{"compound": "YInSc3N5", "space_group": "Cm", "method": "LDA (VWN)", "remark": "doubtful: it includes the strain energy of another functional's geometry", "energy of mixing ΔE_mix (reference states: Y2Sc3N5 and In2Sc3N5, both in space group C2/m) [meV per atom]": -3.278}